Calculated properties

At the PBEsol level, the (101) surface plane of SrFe₂P₂ (I4/mmm) (7.1 Å thick) shows a mean nearest-neighbor separation of 2.352 angstrom, a distance between the top and bottom atomic planes of the slab of 6.078 angstrom and a minimum atomic pair distance r_min of 2.146 angstrom.
At the r2SCAN level, Sn(In) (site 3 of 3) in InAlPSb (Pmm2) (1/6 substitution) (remark: doubtful) shows a unit-cell edge length c of 17.95 angstrom and an average bond length at the dopant site (4 nearest neighbors) of 2.718 angstrom.
According to PET-OMat-S (machine-learned potential), VMoGe4 (Cmme) has a G_H of 110.6 GPa, a Young's modulus E in the Hill approximation of 264.5 GPa, a ν (Hill average) of 0.196, a longitudinal wave speed c_L in a polycrystal of 6.049 km/s, an aggregate shear-wave velocity V_S of 3.721 km/s and a Debye temperature derived from elastic moduli of 494.0 K.
According to r2SCAN, Pt substituting for Ni (site 1 of 3) in Zr8Ni3Au (C222) (1 in 9) has a N(E) within ~0.4 eV of E_F of 1.102 states/eV per atom.
According to r2SCAN, Ti(Zr) in ZrMnFeP₂ (I-4m2) (1/5 substitution) has a ΔE_sub of 0.99 eV.
At the r2SCAN+SOC level, Ir substituting for Pd in PdTe2 (P-3m1) (16.7% Ir) shows a N(E) within ~0.4 eV of E_F of 0.417 states/eV per atom.
At the r2SCAN level, Wᵢ⁰ in Ti₂W₂N₃ (I4/mmm) (35 atoms per supercell) shows a N(E) within ~0.4 eV of E_F of 0.402 states/eV per atom.
According to r2SCAN, Cr2Fe (Fmmm) has a cell volume per atom of 11.3 Å³/atom.
According to OFR2, AgIn (P6/mmm) (remark: doubtful: it includes the strain energy of another functional's geometry) has a formation energy of -0.02 eV per atom.
At the optPBE-vdW level, Au(Cu) in Ti₂CuH₂ (I4/mmm) (1/5 substitution) shows a ΔE_sub of -0.48 eV.
At the PBEsol level, Fe substituting for Mn in HfMnPd6 (P63/mmc) (1 in 4) shows a N(E) within ~0.4 eV of E_F of 0.675 states/eV per atom, an electron spin polarization in an energy window around E_F of 9.54 %, a net magnetic moment of the simulation cell (spin only) of 15.53 Bohr magnetons and a maximum site-projected spin moment of 3.890 Bohr magnetons.
At the HISS level, the (11-20) surface of InGa4P5 (R3m) (5.9 Å film) shows a computed bandgap of 1.37 eV.
At the r2SCAN level, the (010) surface plane of TiGa₂F₈ (C2/m) (3.4 Å thick) shows a valence band maximum below the vacuum level of 8.01 eV.
According to PBEsol, Ga(Cr) in B1 CrN (1/16 substitution) (remark: not the ground state) has a lattice parameter a of 4.073 angstrom and an average bond length at the dopant site (6 nearest neighbors) of 2.047 angstrom.
According to MACE-MPA-0 (machine-learned potential), Zn(Mo) (site 1 of 2) in MoN (P6₃/mmc) (1/16 substitution) has a ΔE_sub of 1.36 eV.
According to HSE06, Ga(In) in ordered In₀.₄Al₀.₆Sb (Cm) (1/6 substitution) (remark: doubtful: it includes the strain energy of another functional's geometry) has a ΔE_sub of -0.04 eV.